Within DFT (r2SCAN), Al2GaRh5 [Pbam] is found to have a bandwidth of hyperbolic dispersion of 0.00 eV and an interband ε_2 averaged over 800–2500 nm of 53.
La3PS2 [Immm] was studied in r²SCAN+rVV10, where its bandwidth of hyperbolic dispersion equals 0.00 eV and its interband ε_2 averaged over 800–2500 nm equals 1.5.
Within DFT (r2SCAN), ZnFeMn [I4mm] is found to have a bandwidth of hyperbolic dispersion of 0.00 eV and an interband ε_2 averaged over 800–2500 nm of 31.
SnGaAu4 [C2/m] was studied in DFT (r2SCAN), where its bandwidth of hyperbolic dispersion equals 0.00 eV and its interband ε_2 averaged over 800–2500 nm equals 44.